First-principles data

At the rev-vdW-DF2//r2SCAN+rVV10 level, the reaction N-H* + HfCp(NMe2)3 → N-Hf(NMe2)3* + CpH (HfCp(NMe2)3 = (cyclopentadienyl)tris(dimethylamido)hafnium) on AlN(0001) surface terminated by NH2 on three quarters of the top Al and by NH3 on the remaining quarter (surface cell area 1.00 nm²) (remark: not checked against measurements; other bonds change too; the polar slab has an unscreened field) shows a reaction energy from the separated reactants to the separated products of 0.70 eV.
At the r2SCAN (VASP) level, Sb_Al at the (111) intrinsic stacking fault in AlP (F-43m, no. 216) (q = 0) shows a ΔV_rel at a site remote from the fault plane of 16.4 Å3.
At the RPBE//rev-vdW-DF2 level, CH3 adsorbed on Al-terminated θ-CuAl2(001) (supercell area of 1.46 nm²) (remark: not checked against measurements; the surface itself rearranges) shows a coverage-averaged adsorption energy at 4.1/nm², per adsorbate, negative when stable of -1.89 eV, a coverage-averaged adsorption energy at 6.8/nm², per adsorbate, negative when stable of -1.80 eV and a coverage-averaged adsorption energy at 8.9/nm², per adsorbate, negative when stable of -1.58 eV.
According to r2SCAN + T-matrix and Boltzmann transport, In on Si's site in zinc-blende GeSi (F-43m) (ordered model, charge -1, no free-carrier scattering, 1e20 defects/cm³) (remark: this method missed its lab check on dopants that give free carriers; the real, disordered material conducts heat much less well) has a mean phonon-defect scattering rate τ⁻¹ at 0.5 THz from the force-constant perturbation V_K alone of 0.0046 ns⁻¹, a mean phonon-defect scattering rate τ⁻¹ at 1 THz from the force-constant perturbation V_K alone of 0.077 ns⁻¹, a mean phonon-defect scattering rate τ⁻¹ at 1.5 THz from the force-constant perturbation V_K alone of 0.49 ns⁻¹, a mean phonon-defect scattering rate τ⁻¹ at 2 THz from the force-constant perturbation V_K alone of 3.0 ns⁻¹, a mean phonon-defect scattering rate τ⁻¹ at 3 THz from the force-constant perturbation V_K alone of 73 ns⁻¹ and a mean phonon-defect scattering rate τ⁻¹ at 4 THz from the force-constant perturbation V_K alone of 35 ns⁻¹.
At the r2SCAN with semicore states level, an O atom (bonded to 1 In, 1 Ga and 1 Zn at 1.80 to 2.11 Å) in amorphous oxide with a metal composition of In:Ga:Zn = 5:1:6 (melt-quench model no. 4, without defects) (remark: such values missed their lab check; a learned potential made the glass) shows a ¹⁷O QCC (C_Q) of 4.18 MHz.
According to r2SCAN ΔSCF on r2SCAN+rVV10 geometries, a surface Si atom (bonded to 4 Ni and Si, and to N of the adsorbate; 0.2 Å above the adsorbate-free surface's top heavy atom) beside intact adsorbed SiMe3(NMe2) on clean (010) face of orthorhombic NiSi (Pnma, shortest axis b) (adsorption density 0.89 nm⁻²) (remark: its lab check passed, but had no case like this; the thin slab distorts; the surface is metastable, as it has a lower form) has a Si 2p3/2 binding energy (referenced to the Fermi level, calibrated to one measured line) of 99.89 eV, a Si 2p3/2 core-level shift with respect to the substrate line of 0.32 eV, an initial-state term of ΔE_B(Si 2p3/2) relative to the substrate line of 0.29 eV and a final-state term of ΔE_B(Si 2p3/2) relative to the substrate peak of 0.03 eV.
At the LAK on r2SCAN geometries level, a Ga atom (neighbours O at 1.82, 1.82 and 1.89 Å; nearest metal In at 2.81 Å; 1.9 Å from the defect) with the most spin in its sphere at an O vacancy holding one H (charge 0; as H on metal; the missing O was bonded to 2 In, 1 Ga and 1 Zn; nearest metals Zn at 1.9 Å, Ga at 1.9 Å, In at 2.0 Å, In at 2.4 Å and Zn at 3.2 Å) in amorphous InGaZnO4 (cooled at 3 K/ps) (remark: not checked against measurements; a learned potential made the glass; it may ionize in a larger cell; the isotropic part lacks core polarization; this form is never the stable one in HSE06) shows an isotropic hyperfine parameter for ⁶⁹Ga of 1331 MHz, a ⁶⁹Ga principal HFCC (smallest in magnitude) of 1262 MHz, a ⁶⁹Ga HFC tensor principal value of intermediate magnitude of 1264 MHz and a principal value of A(⁶⁹Ga) with the largest magnitude of 1468 MHz.
According to harmonic transition-state theory on rev-vdW-DF2, H atom transfer from adsorbed PH2 to the Si-terminated Mo3Si(110) surface, leaving PH* (remark: this method missed its lab check on barriers) has a lg(k_fwd/s⁻¹) at 200 °C of 10.9, a lg(k_fwd/s⁻¹) at 300 °C of 11.3, a lg(k_fwd/s⁻¹) at 400 °C of 11.5 and a log10 of the reverse reaction rate per site in s⁻¹ at unit coverages and 300 °C of 7.9.